We ran ωB97M-V/SMD//B3LYP-D4 with 12 explicit outer waters and a learned potential's vibrations on the aqueous conversion of [Hf(C7H4O3)(H2O)6]²⁺ (square antiprismatic, singlet, ligand bound by 1 carboxyl O and 1 phenolic O) to [Hf(C7H5O3)(OH)(H2O)5]²⁺ (dodecahedral, singlet, ligand bound by 2 carboxyl O, protonated at phenolic O) (balanced by liquid water; ligand, in any protonation state: salicylate) (remark: not checked against measurements; unsure by about 10 kJ/mol) and found that its standard Gibbs energy change at 25 °C is 55.0 kJ/mol. We ran ωB97M-V/SMD//B3LYP-D4 with no outer waters on the aqueous conversion of [Cd(C3H2O4)2(H2O)3]²⁻ (octahedral, singlet, ligand bound by 3 carboxyl O) to [Cd(C3H2O4)2(H2O)]²⁻ (square pyramidal, singlet, ligand bound by 4 carboxyl O) (balanced by liquid water; ligand, in any protonation state: malonate) (remark: not checked against measurements) and found that its standard Gibbs energy change at 25 °C is 1.2 kJ/mol. When the aqueous conversion of [Zr(C6H5O7)(OH)2(H2O)2]⁻ (capped octahedral, singlet, ligand bound by 1 alcohol O and 2 carboxyl O, protonated at carboxyl O) to [Zr(C6H6O7)(OH)3]⁻ (octahedral, singlet, ligand bound by 1 alcohol OH and 2 carboxyl O, protonated at carboxyl O and coordinated alcohol O) (balanced by liquid water; ligand, in any protonation state: citrate) is calculated with LC-ωPBE-D3(BJ)/SMD//B3LYP-D4 with no outer waters (remark: not checked against measurements), the standard Gibbs energy change at 25 °C is -4.5 kJ/mol. When the aqueous conversion of [FeCl2(OH)(H2O)2]⁻ (trigonal bipyramidal, quintet) to [FeCl2(OH)(H2O)]⁻ (tetrahedral, quintet) (mass-balanced with liquid-phase water) is calculated with PBE0-D3(BJ)/SMD//B3LYP-D4 with no outer waters (remark: not checked against measurements), the standard Gibbs energy change at 25 °C is -6.1 kJ/mol. When the aqueous conversion of [Zn(C5H10NO2S)(H2O)3]⁺ (octahedral, singlet, ligand bound by 1 amine N, 1 carboxyl O and 1 thioether S) to [Zn(C5H10NO2S)(H2O)2]⁺ (square pyramidal, singlet, ligand bound by 1 amine N, 1 carboxyl O and 1 thioether S) (balanced by liquid water; ligand, in any protonation state: L-methioninate) is calculated with r2SCAN-D4/SMD//B3LYP-D4 with no outer waters (remark: not checked against measurements), the standard Gibbs energy change at 25 °C is 5.0 kJ/mol. We ran ωB97M-V/SMD//B3LYP-D4 with no outer waters on the aqueous conversion of [Te(H3SiO4)(OH)3] (seesaw, singlet, ligand bound by 1 O, protonated at O ×3) to [TeO(H3SiO4)(OH)(H2O)2] (square pyramidal, singlet, ligand bound by 1 O, protonated at O ×3) (balanced by liquid water; ligand, in any protonation state: silicate) (remark: not checked against measurements) and found that its standard Gibbs energy change at 25 °C is 17.0 kJ/mol.